Simulation summary

When an O atom (neighbours Ga at 1.85 Å (which has 4 O), Ga at 1.88 Å (4 O), In at 2.23 Å (5 O); 2.75 Å from the defect) at interstitial H (charge -1; as H on metal; nearest metals In at 1.7 Å, Ga at 2.7 Å, Zn at 3.0 Å, Zn at 3.3 Å and Ga at 3.5 Å) in low-density amorphous InGaZnO₄ (5.24 g/cm³) is calculated with r²SCAN ΔSCF (remark: not checked against measurements; a learned potential made the glass; usually not the lowest form at this charge; without the cell's charged background, about 0.2 eV higher per unit of positive charge), the O 1s core-level shift (CLS) from the mean O binding energy in the pristine film is 0.46 eV.